Calculated properties

## trigonal potassium trifluoromethoxide in P-3m1, #164
BSE on r2SCAN results
carbon K-edge XANES linear dichroic signal: 25.80 Mb
energy of the first C K-edge peak below the conduction band minimum (BSE): 5.2 eV

## cubic carbon dioxide in Pa-3, #205
BSE on r2SCAN results
carbon K-edge XANES linear dichroic signal: 0.00 Mb
energy of the first C K-edge peak below the conduction band minimum (BSE): 7.7 eV

## tetragonal SiCO4 in I-4, #82
BSE on r2SCAN results
carbon K-edge XANES linear dichroic signal: 3.70 Mb
energy of the first C K-edge peak below the conduction band minimum (BSE): 2.9 eV

## alpha-carbon tetrafluoride in C2/c, #15
BSE on r2SCAN results
carbon K-edge XANES linear dichroic signal: 1.40 Mb
energy of the first C K-edge peak below the conduction band minimum (BSE): 6.1 eV